Relaxed structures from a DFT study of Zn on Pt's site at the 1/2⟨110⟩ edge dislocation in Pt (Fm-3m)

They can include metastable forms and reference structures, such as a clean host or a free molecule. Learned potentials proposed many of the starting structures, and made any amorphous part.

The defect in the dipole's cell (Pt743Zn), relaxed in PBEsol with the first 500 atoms held:
744
Lattice="43.3988 0 0 0.072 27.0599 2.4003 0 0 9.6012" pbc="T T T"
Pt 17.412 1.173 0.75
Pt 14.518 1.335 0.722
Pt 5.726 1.518 0.681
Pt 11.602 1.488 0.688
Pt 8.665 1.58 0.66
Pt 23.445 7.534 0.747
Pt 20.682 7.667 0.737
Pt 17.937 7.819 0.743
Pt 26.065 0.703 0.82
Pt 23.182 0.847 0.796
Pt 20.296 1.009 0.775
Pt 15.229 7.973 0.779
Pt 12.57 8.113 0.848
Pt 9.952 8.165 0.94
Pt 7.347 8.165 0.953
Pt 13.181 3.594 1.448
Pt 7.147 3.736 1.368
Pt 10.206 3.72 1.379
Pt 18.976 3.287 1.53
Pt 16.093 3.446 1.497
Pt 27.671 16.542 1.508
Pt 30.36 16.528 1.5
Pt 24.975 16.621 1.536
Pt 24.699 2.99 1.579
Pt 21.845 3.13 1.555
Pt 24.885 9.754 1.558
Pt 22.155 9.873 1.556
Pt 19.439 10.027 1.564
Pt 16.738 10.197 1.588
Pt 14.047 10.358 1.616
Pt 5.969 10.489 1.647
Pt 11.354 10.469 1.641
Pt 22.284 16.768 1.561
Pt 19.589 16.937 1.589
Pt 0.471 17.15 1.611
Pt 16.879 17.1 1.604
Pt 14.154 17.236 1.605
Pt 3.203 17.269 1.608
Pt 5.941 17.346 1.603
Pt 11.42 17.329 1.602
Pt 8.681 17.368 1.6
Pt 8.66 10.507 1.666
Pt 8.688 5.866 1.974
Pt 5.533 5.843 2.118
Pt 11.842 5.82 2.151
Pt 29.035 18.881 2.199
Pt 31.641 18.859 2.244
Pt 20.533 5.422 2.327
Pt 17.694 5.571 2.301
Pt 14.817 5.712 2.26
Pt 26.425 18.882 2.275
Pt 34.267 18.932 2.333
Pt 4.418 26.31 2.348
Pt 26.166 5.177 2.37
Pt 23.356 5.284 2.35
Pt 26.279 11.996 2.363
Pt 23.561 12.097 2.366
Pt 20.851 12.245 2.371
Pt 18.147 12.415 2.383
Pt 15.444 12.582 2.395
Pt 4.597 12.744 2.408
Pt 12.735 12.714 2.404
Pt 7.311 12.796 2.412
Pt 10.022 12.786 2.411
Pt 23.786 18.999 2.358
Pt 21.097 19.15 2.407
Pt 36.938 19.067 2.395
Pt 39.657 19.212 2.425
Pt 18.365 19.305 2.425
Pt 15.608 19.448 2.42
Pt 42.407 19.356 2.429
Pt 1.774 19.486 2.419
Pt 4.543 19.587 2.405
Pt 7.31 19.64 2.396
Pt 10.076 19.632 2.397
Pt 12.842 19.562 2.407
Pt 21.693 25.793 2.423
Pt 18.806 25.957 2.397
Pt 15.921 26.121 2.374
Pt 1.537 26.17 2.368
Pt 13.036 26.275 2.353
Pt 27.52 25.495 2.49
Pt 30.463 25.463 2.499
Pt 24.595 25.633 2.452
Pt 15.967 1.255 3.136
Pt 13.063 1.415 3.107
Pt 4.264 1.453 3.1
Pt 10.136 1.548 3.07
Pt 7.193 1.566 3.065
Pt 22.062 7.597 3.141
Pt 19.306 7.742 3.137
Pt 27.502 0.648 3.232
Pt 24.624 0.771 3.207
Pt 21.739 0.927 3.186
Pt 18.854 1.091 3.163
Pt 24.828 7.48 3.154
Pt 16.577 7.897 3.157
Pt 13.893 8.047 3.209
Pt 24.94 14.33 3.158
Pt 27.652 14.252 3.152
Pt 22.232 14.465 3.167
Pt 19.528 14.634 3.18
Pt 16.824 14.803 3.191
Pt 14.113 14.948 3.196
Pt 3.228 14.984 3.2
Pt 11.395 15.045 3.199
Pt 5.949 15.063 3.201
Pt 8.673 15.086 3.201
Pt 40.861 21.53 3.245
Pt 17.132 21.625 3.233
Pt 0.288 21.669 3.225
Pt 3.105 21.793 3.205
Pt 14.31 21.76 3.21
Pt 5.91 21.883 3.187
Pt 8.705 21.911 3.182
Pt 11.502 21.864 3.191
Pt 6.042 8.174 3.312
Pt 11.258 8.158 3.294
Pt 22.842 21.333 3.297
Pt 35.125 21.267 3.321
Pt 38.017 21.391 3.272
Pt 19.969 21.476 3.258
Pt 8.649 8.152 3.365
Pt 25.804 21.221 3.396
Pt 32.106 21.186 3.464
Pt 28.953 21.169 3.584
Pt 5.642 3.694 3.805
Pt 8.679 3.743 3.753
Pt 11.704 3.664 3.817
Pt 20.412 3.208 3.944
Pt 17.537 3.367 3.915
Pt 14.642 3.522 3.876
Pt 29.017 16.529 3.898
Pt 26.323 16.572 3.923
Pt 23.629 16.688 3.948
Pt 26.121 2.932 3.99
Pt 23.274 3.057 3.967
Pt 26.252 9.711 3.96
Pt 23.519 9.808 3.956
Pt 20.795 9.947 3.958
Pt 18.087 10.111 3.975
Pt 15.392 10.281 4.002
Pt 12.701 10.422 4.028
Pt 4.62 10.455 4.034
Pt 20.938 16.852 3.976
Pt 18.236 17.021 3.999
Pt 1.836 17.214 4.011
Pt 15.518 17.173 4.006
Pt 4.572 17.314 4.006
Pt 12.788 17.289 4.004
Pt 7.311 17.365 4.002
Pt 10.051 17.356 4.001
Pt 39.298 23.667 4.043
Pt 18.685 23.761 4.029
Pt 42.165 23.816 4.018
Pt 15.818 23.917 4.005
Pt 1.624 23.961 3.997
Pt 4.471 24.086 3.977
Pt 12.964 24.055 3.982
Pt 7.304 24.162 3.959
Pt 10.127 24.151 3.961
Pt 7.317 10.505 4.061
Pt 10.005 10.495 4.056
Pt 33.495 23.391 4.131
Pt 24.476 23.452 4.109
Pt 36.415 23.522 4.078
Pt 21.567 23.601 4.061
Pt 27.444 23.321 4.177
Pt 30.5 23.295 4.2
Pt 7.119 5.864 4.41
Pt 10.266 5.852 4.442
Pt 13.348 5.773 4.622
Pt 27.732 18.867 4.629
Pt 30.337 18.872 4.606
Pt 21.946 5.351 4.739
Pt 19.116 5.496 4.715
Pt 16.263 5.643 4.684
Pt 25.111 18.931 4.72
Pt 32.95 18.881 4.692
Pt 11.596 26.341 4.74
Pt 5.856 26.368 4.736
Pt 8.725 26.417 4.723
Pt 24.762 5.225 4.761
Pt 24.919 12.04 4.765
Pt 22.205 12.166 4.768
Pt 19.498 12.329 4.777
Pt 16.796 12.501 4.79
Pt 14.09 12.654 4.8
Pt 5.954 12.777 4.811
Pt 8.666 12.799 4.812
Pt 11.379 12.758 4.808
Pt 35.596 18.997 4.769
Pt 22.448 19.074 4.787
Pt 38.292 19.139 4.814
Pt 19.736 19.228 4.82
Pt 41.029 19.284 4.829
Pt 0.39 19.424 4.825
Pt 16.989 19.379 4.824
Pt 3.159 19.541 4.813
Pt 14.225 19.51 4.814
Pt 5.927 19.62 4.8
Pt 8.693 19.644 4.795
Pt 11.458 19.604 4.801
Pt 23.141 25.712 4.838
Pt 20.248 25.875 4.81
Pt 17.364 26.039 4.785
Pt 2.978 26.243 4.759
Pt 14.478 26.2 4.764
Pt 28.99 25.457 4.902
Pt 26.055 25.558 4.871
Pt 14.518 1.335 5.522
Pt 5.725 1.518 5.482
Pt 11.602 1.488 5.488
Pt 8.665 1.58 5.461
Pt 23.445 7.534 5.547
Pt 20.682 7.667 5.538
Pt 17.937 7.819 5.544
Pt 26.065 0.703 5.62
Pt 23.182 0.847 5.596
Pt 20.296 1.009 5.575
Pt 17.412 1.173 5.55
Pt 15.229 7.973 5.579
Pt 12.57 8.113 5.649
Pt 26.296 14.283 5.555
Pt 23.585 14.391 5.563
Pt 20.88 14.547 5.573
Pt 18.177 14.72 5.586
Pt 15.47 14.881 5.594
Pt 4.588 15.03 5.601
Pt 12.755 15.003 5.598
Pt 7.311 15.082 5.602
Pt 10.034 15.073 5.6
Pt 18.548 21.551 5.645
Pt 42.275 21.6 5.635
Pt 1.698 21.734 5.615
Pt 15.719 21.695 5.622
Pt 4.509 21.844 5.595
Pt 12.904 21.818 5.6
Pt 7.308 21.906 5.583
Pt 10.102 21.896 5.585
Pt 9.952 8.165 5.741
Pt 24.307 21.271 5.732
Pt 36.581 21.326 5.692
Pt 21.398 21.403 5.675
Pt 39.442 21.459 5.657
Pt 7.347 8.165 5.753
Pt 33.644 21.22 5.773
Pt 27.37 21.187 5.902
Pt 30.519 21.169 5.966
Pt 13.181 3.594 6.249
Pt 7.147 3.735 6.168
Pt 10.206 3.72 6.18
Pt 18.976 3.287 6.331
Pt 16.093 3.446 6.298
Pt 27.671 16.542 6.309
Pt 30.36 16.528 6.301
Pt 24.975 16.621 6.336
Pt 24.699 2.99 6.379
Pt 21.845 3.13 6.356
Pt 24.885 9.754 6.358
Pt 22.155 9.873 6.356
Pt 19.439 10.027 6.365
Pt 16.738 10.197 6.388
Pt 14.048 10.358 6.416
Pt 5.969 10.489 6.448
Pt 11.354 10.469 6.441
Pt 22.284 16.768 6.362
Pt 19.589 16.937 6.389
Pt 0.471 17.15 6.412
Pt 16.879 17.1 6.404
Pt 14.154 17.236 6.406
Pt 3.203 17.269 6.409
Pt 5.941 17.346 6.404
Pt 11.42 17.329 6.403
Pt 8.681 17.368 6.401
Pt 20.124 23.681 6.444
Pt 40.733 23.742 6.43
Pt 17.25 23.84 6.417
Pt 0.196 23.89 6.408
Pt 3.049 24.027 6.387
Pt 14.389 23.989 6.393
Pt 5.89 24.133 6.367
Pt 11.543 24.111 6.371
Pt 8.715 24.169 6.358
Pt 8.66 10.507 6.466
Pt 25.95 23.382 6.54
Pt 23.017 23.524 6.483
Pt 34.962 23.455 6.502
Pt 28.966 23.293 6.608
Pt 32.01 23.331 6.566
Pt 8.688 5.866 6.775
Pt 5.533 5.843 6.918
Pt 11.842 5.82 6.951
Pt 29.035 18.881 7
Pt 31.641 18.859 7.044
Pt 20.533 5.422 7.128
Pt 17.694 5.571 7.102
Pt 14.817 5.712 7.061
Pt 26.425 18.882 7.076
Pt 34.267 18.932 7.134
Pt 4.418 26.31 7.148
Pt 7.292 26.408 7.126
Pt 10.159 26.393 7.129
Pt 26.166 5.177 7.171
Pt 23.356 5.284 7.151
Pt 26.279 11.996 7.164
Pt 23.561 12.097 7.166
Pt 20.851 12.245 7.172
Pt 18.147 12.415 7.183
Pt 15.444 12.582 7.196
Pt 4.597 12.744 7.208
Pt 12.735 12.714 7.205
Pt 7.311 12.796 7.213
Pt 10.022 12.786 7.211
Pt 23.786 18.999 7.158
Pt 21.097 19.15 7.208
Pt 36.938 19.067 7.196
Pt 39.657 19.212 7.225
Pt 18.365 19.305 7.225
Pt 15.608 19.448 7.22
Pt 42.407 19.356 7.229
Pt 1.774 19.486 7.22
Pt 4.543 19.587 7.206
Pt 7.31 19.64 7.197
Pt 10.076 19.632 7.197
Pt 12.842 19.562 7.208
Pt 21.693 25.793 7.224
Pt 18.806 25.957 7.197
Pt 15.921 26.121 7.175
Pt 1.537 26.17 7.169
Pt 13.036 26.275 7.153
Pt 27.52 25.495 7.291
Pt 30.463 25.463 7.3
Pt 24.595 25.633 7.253
Pt 15.967 1.255 7.937
Pt 13.063 1.415 7.907
Pt 4.264 1.453 7.901
Pt 10.136 1.548 7.87
Pt 7.193 1.566 7.866
Pt 22.062 7.597 7.942
Pt 19.306 7.742 7.938
Pt 27.502 0.648 8.032
Pt 24.624 0.771 8.008
Pt 21.739 0.927 7.986
Pt 18.854 1.091 7.963
Pt 24.828 7.48 7.954
Pt 16.577 7.897 7.957
Pt 13.893 8.047 8.01
Pt 24.94 14.33 7.959
Pt 27.653 14.252 7.952
Pt 22.232 14.465 7.968
Pt 19.528 14.634 7.98
Pt 16.824 14.803 7.991
Pt 14.113 14.948 7.997
Pt 3.228 14.984 8.001
Pt 11.395 15.045 7.999
Pt 5.949 15.063 8.002
Pt 8.673 15.086 8.002
Pt 40.861 21.53 8.046
Pt 17.132 21.625 8.033
Pt 0.288 21.669 8.025
Pt 3.105 21.793 8.005
Pt 14.31 21.76 8.011
Pt 5.91 21.883 7.988
Pt 8.705 21.911 7.982
Pt 11.502 21.864 7.991
Pt 6.042 8.174 8.112
Pt 11.258 8.158 8.095
Pt 22.842 21.333 8.097
Pt 35.125 21.267 8.121
Pt 38.017 21.391 8.072
Pt 19.969 21.476 8.059
Pt 8.649 8.152 8.166
Pt 25.804 21.221 8.197
Pt 32.107 21.186 8.264
Pt 28.953 21.169 8.384
Pt 5.642 3.694 8.605
Pt 8.679 3.743 8.554
Pt 11.704 3.664 8.617
Pt 20.412 3.208 8.744
Pt 17.537 3.367 8.716
Pt 14.642 3.523 8.676
Pt 29.017 16.528 8.698
Pt 26.323 16.572 8.724
Pt 23.629 16.688 8.749
Pt 26.121 2.932 8.791
Pt 23.274 3.057 8.768
Pt 26.252 9.711 8.76
Pt 23.519 9.808 8.757
Pt 20.795 9.947 8.759
Pt 18.087 10.111 8.775
Pt 15.392 10.281 8.803
Pt 12.701 10.422 8.828
Pt 4.62 10.455 8.834
Pt 20.938 16.852 8.777
Pt 18.236 17.021 8.799
Pt 1.836 17.214 8.811
Pt 15.518 17.173 8.807
Pt 4.572 17.314 8.806
Pt 12.788 17.289 8.805
Pt 7.311 17.365 8.802
Pt 10.051 17.356 8.802
Pt 39.298 23.667 8.844
Pt 18.685 23.761 8.83
Pt 42.165 23.816 8.819
Pt 15.818 23.917 8.805
Pt 1.624 23.961 8.798
Pt 4.471 24.086 8.777
Pt 12.964 24.055 8.782
Pt 7.304 24.162 8.76
Pt 10.127 24.151 8.762
Pt 7.317 10.505 8.862
Pt 10.005 10.495 8.857
Pt 33.495 23.391 8.932
Pt 24.476 23.452 8.909
Pt 36.415 23.522 8.879
Pt 21.567 23.601 8.862
Pt 27.444 23.321 8.977
Pt 30.5 23.295 9.001
Pt 7.119 5.864 9.211
Pt 10.266 5.852 9.242
Pt 13.348 5.773 9.423
Pt 27.732 18.867 9.429
Pt 30.337 18.872 9.406
Pt 21.946 5.351 9.539
Pt 19.116 5.496 9.516
Pt 16.263 5.643 9.485
Pt 25.111 18.931 9.521
Pt 32.95 18.881 9.492
Pt 11.596 26.341 9.541
Pt 5.856 26.368 9.536
Pt 8.725 26.417 9.523
Pt 24.762 5.225 9.562
Pt 24.919 12.04 9.565
Pt 22.205 12.166 9.569
Pt 19.498 12.329 9.577
Pt 16.796 12.501 9.59
Pt 14.09 12.654 9.601
Pt 5.954 12.777 9.611
Pt 8.666 12.799 9.613
Pt 11.379 12.758 9.609
Pt 35.596 18.997 9.569
Pt 22.448 19.074 9.588
Pt 38.292 19.139 9.614
Pt 19.736 19.228 9.62
Pt 41.029 19.284 9.63
Pt 0.39 19.424 9.626
Pt 16.989 19.379 9.625
Pt 3.159 19.541 9.613
Pt 14.225 19.51 9.614
Pt 5.927 19.62 9.6
Pt 8.693 19.644 9.596
Pt 11.458 19.604 9.602
Pt 23.141 25.712 9.638
Pt 20.248 25.875 9.61
Pt 17.364 26.039 9.586
Pt 2.978 26.243 9.559
Pt 14.478 26.2 9.565
Pt 28.99 25.457 9.702
Pt 26.055 25.558 9.671
Pt 26.296 14.283 10.355
Pt 23.585 14.391 10.363
Pt 20.88 14.547 10.374
Pt 18.177 14.72 10.386
Pt 15.47 14.881 10.395
Pt 4.588 15.03 10.401
Pt 12.755 15.003 10.398
Pt 7.311 15.082 10.402
Pt 10.034 15.073 10.401
Pt 18.548 21.551 10.445
Pt 42.275 21.6 10.436
Pt 1.698 21.734 10.415
Pt 15.719 21.695 10.422
Pt 4.509 21.844 10.396
Pt 12.904 21.818 10.4
Pt 7.308 21.906 10.383
Pt 10.102 21.896 10.385
Pt 24.307 21.271 10.533
Pt 36.581 21.326 10.492
Pt 21.398 21.403 10.475
Pt 39.443 21.459 10.458
Pt 33.644 21.22 10.573
Pt 27.37 21.187 10.703
Pt 30.519 21.169 10.766
Pt 20.124 23.681 11.244
Pt 40.733 23.742 11.23
Pt 17.25 23.84 11.217
Pt 0.196 23.89 11.208
Pt 3.049 24.027 11.188
Pt 14.389 23.989 11.194
Pt 5.89 24.133 11.167
Pt 11.543 24.111 11.171
Pt 8.715 24.169 11.158
Pt 25.95 23.382 11.341
Pt 23.017 23.524 11.283
Pt 34.962 23.455 11.303
Pt 28.966 23.293 11.408
Pt 32.01 23.331 11.366
Pt 7.292 26.408 11.927
Pt 10.159 26.393 11.93
Pt 43.316 1.233 0.74
Pt 2.807 1.382 0.715
Pt 37.28 7.602 0.739
Pt 40.049 7.739 0.733
Pt 42.78 7.883 0.746
Pt 28.937 0.62 0.838
Pt 31.804 0.659 0.826
Pt 34.683 0.781 0.806
Pt 37.562 0.924 0.792
Pt 40.438 1.08 0.768
Pt 26.212 7.436 0.76
Pt 28.981 7.391 0.767
Pt 31.745 7.41 0.763
Pt 34.503 7.487 0.752
Pt 2.081 8.025 0.788
Pt 4.732 8.146 0.864
Pt 4.157 3.633 1.438
Pt 38.895 3.208 1.548
Pt 41.757 3.357 1.524
Pt 1.238 3.502 1.49
Pt 33.056 16.571 1.527
Pt 27.54 2.89 1.6
Pt 30.367 2.873 1.604
Pt 33.196 2.944 1.588
Pt 36.038 3.066 1.568
Pt 27.622 9.681 1.56
Pt 30.363 9.666 1.56
Pt 33.102 9.714 1.555
Pt 35.837 9.805 1.561
Pt 38.563 9.937 1.562
Pt 41.278 10.096 1.563
Pt 0.579 10.255 1.592
Pt 3.272 10.401 1.621
Pt 35.75 16.689 1.552
Pt 38.444 16.843 1.582
Pt 41.149 17.001 1.604
Pt 37.377 5.36 2.334
Pt 40.186 5.498 2.328
Pt 43.03 5.636 2.3
Pt 2.524 5.758 2.25
Pt 28.968 5.126 2.381
Pt 31.769 5.153 2.381
Pt 34.576 5.241 2.367
Pt 29.002 11.948 2.361
Pt 31.726 11.965 2.361
Pt 34.448 12.041 2.36
Pt 37.163 12.167 2.357
Pt 39.87 12.315 2.373
Pt 42.575 12.477 2.386
Pt 1.884 12.63 2.399
Pt 36.298 25.715 2.437
Pt 39.183 25.865 2.411
Pt 42.058 26.018 2.388
Pt 33.393 25.57 2.466
Pt 1.361 1.308 3.129
Pt 41.406 7.813 3.146
Pt 30.368 0.624 3.237
Pt 33.239 0.711 3.215
Pt 36.122 0.852 3.198
Pt 39 1.003 3.18
Pt 41.88 1.153 3.153
Pt 27.594 7.406 3.164
Pt 30.362 7.393 3.168
Pt 33.137 7.446 3.17
Pt 35.913 7.541 3.169
Pt 38.648 7.666 3.157
Pt 0.737 7.955 3.164
Pt 3.413 8.091 3.222
Pt 30.364 14.235 3.151
Pt 33.078 14.283 3.154
Pt 35.79 14.387 3.162
Pt 38.495 14.535 3.175
Pt 41.2 14.7 3.188
Pt 0.511 14.857 3.198
Pt 40.331 3.273 3.933
Pt 43.194 3.431 3.909
Pt 2.693 3.57 3.866
Pt 31.708 16.541 3.914
Pt 34.405 16.62 3.939
Pt 28.953 2.868 4.005
Pt 31.779 2.899 3.998
Pt 34.611 2.992 3.974
Pt 37.466 3.143 3.956
Pt 28.99 9.666 3.962
Pt 31.73 9.684 3.961
Pt 34.469 9.756 3.954
Pt 37.202 9.844 3.969
Pt 39.923 10.014 3.957
Pt 42.631 10.177 3.979
Pt 1.927 10.333 4.009
Pt 37.096 16.76 3.967
Pt 39.794 16.92 3.994
Pt 42.508 17.077 4.01
Pt 4.009 5.807 4.601
Pt 38.768 5.444 4.739
Pt 41.602 5.568 4.716
Pt 1.074 5.698 4.676
Pt 27.565 5.141 4.776
Pt 30.363 5.128 4.78
Pt 33.175 5.191 4.775
Pt 35.988 5.314 4.757
Pt 27.64 11.965 4.762
Pt 30.363 11.95 4.762
Pt 33.086 11.998 4.763
Pt 35.807 12.079 4.762
Pt 38.516 12.22 4.769
Pt 41.223 12.397 4.781
Pt 0.53 12.559 4.794
Pt 3.24 12.694 4.804
Pt 37.742 25.79 4.824
Pt 40.62 25.941 4.8
Pt 0.097 26.095 4.778
Pt 31.931 25.508 4.885
Pt 34.85 25.641 4.851
Pt 43.314 1.233 5.542
Pt 2.807 1.382 5.516
Zn 37.281 7.602 5.54
Pt 40.011 7.736 5.535
Pt 42.787 7.883 5.547
Pt 28.938 0.62 5.64
Pt 31.806 0.659 5.628
Pt 34.684 0.781 5.606
Pt 37.562 0.934 5.588
Pt 40.436 1.081 5.569
Pt 26.211 7.436 5.56
Pt 28.971 7.391 5.567
Pt 31.737 7.41 5.564
Pt 34.545 7.488 5.553
Pt 2.086 8.024 5.59
Pt 29.009 14.236 5.551
Pt 31.721 14.253 5.553
Pt 34.436 14.327 5.556
Pt 37.144 14.448 5.567
Pt 39.847 14.618 5.581
Pt 42.554 14.782 5.595
Pt 1.868 14.926 5.6
Pt 4.732 8.146 5.665
Pt 4.158 3.633 6.239
Pt 38.891 3.216 6.346
Pt 41.757 3.355 6.323
Pt 1.241 3.501 6.29
Pt 35.85 9.783 6.346
Pt 38.553 9.915 6.347
Pt 33.057 16.573 6.327
Pt 27.539 2.889 6.4
Pt 30.364 2.871 6.404
Pt 33.198 2.943 6.387
Pt 36.044 3.076 6.365
Pt 27.62 9.682 6.362
Pt 30.362 9.668 6.362
Pt 33.11 9.711 6.352
Pt 41.269 10.094 6.361
Pt 0.579 10.258 6.394
Pt 3.273 10.402 6.422
Pt 35.751 16.684 6.351
Pt 38.444 16.841 6.381
Pt 41.149 17.003 6.404
Pt 37.859 23.595 6.459
Pt 2.53 5.757 7.049
Pt 37.377 5.378 7.123
Pt 40.198 5.495 7.121
Pt 43.042 5.633 7.094
Pt 28.964 5.125 7.181
Pt 31.76 5.148 7.175
Pt 34.567 5.236 7.159
Pt 29.002 11.949 7.162
Pt 31.725 11.966 7.162
Pt 34.443 12.047 7.165
Pt 37.163 12.145 7.162
Pt 39.874 12.322 7.176
Pt 42.577 12.48 7.188
Pt 1.884 12.631 7.2
Pt 36.299 25.715 7.239
Pt 39.182 25.866 7.213
Pt 42.058 26.017 7.189
Pt 33.393 25.569 7.267
Pt 1.358 1.308 7.929
Pt 33.136 7.441 7.948
Pt 35.911 7.541 7.924
Pt 38.647 7.667 7.912
Pt 41.407 7.808 7.927
Pt 30.371 0.625 8.038
Pt 33.245 0.716 8.017
Pt 36.123 0.855 7.996
Pt 38.999 1.006 7.978
Pt 41.874 1.157 7.956
Pt 27.594 7.406 7.966
Pt 30.362 7.392 7.966
Pt 0.737 7.955 7.963
Pt 3.414 8.091 8.024
Pt 30.364 14.236 7.952
Pt 33.077 14.288 7.956
Pt 35.791 14.387 7.959
Pt 38.496 14.538 7.972
Pt 41.203 14.707 7.99
Pt 0.512 14.858 7.999
Pt 40.323 3.281 8.737
Pt 43.193 3.43 8.709
Pt 2.692 3.569 8.668
Pt 34.478 9.753 8.749
Pt 31.708 16.541 8.714
Pt 34.405 16.623 8.739
Pt 28.953 2.868 8.806
Pt 31.781 2.899 8.798
Pt 34.619 3.001 8.778
Pt 37.466 3.128 8.767
Pt 28.993 9.665 8.762
Pt 31.738 9.681 8.756
Pt 37.202 9.868 8.756
Pt 39.916 10.013 8.751
Pt 42.624 10.174 8.774
Pt 1.924 10.332 8.808
Pt 37.096 16.761 8.766
Pt 39.794 16.925 8.795
Pt 42.508 17.078 8.811
Pt 4.004 5.807 9.405
Pt 35.971 5.3 9.539
Pt 38.785 5.431 9.52
Pt 41.614 5.566 9.512
Pt 1.072 5.699 9.478
Pt 27.568 5.142 9.579
Pt 30.365 5.128 9.582
Pt 33.163 5.187 9.572
Pt 30.364 11.948 9.562
Pt 27.641 11.964 9.563
Pt 33.086 11.996 9.562
Pt 35.805 12.095 9.561
Pt 38.518 12.236 9.566
Pt 41.224 12.398 9.58
Pt 0.53 12.557 9.594
Pt 3.239 12.693 9.605
Pt 37.743 25.791 9.625
Pt 40.62 25.942 9.6
Pt 0.097 26.095 9.578
Pt 31.931 25.508 9.686
Pt 34.85 25.642 9.651
Pt 29.008 14.235 10.352
Pt 31.72 14.252 10.354
Pt 34.436 14.331 10.357
Pt 37.144 14.465 10.364
Pt 39.848 14.621 10.382
Pt 42.555 14.781 10.396
Pt 1.868 14.925 10.401
Pt 37.859 23.594 11.26
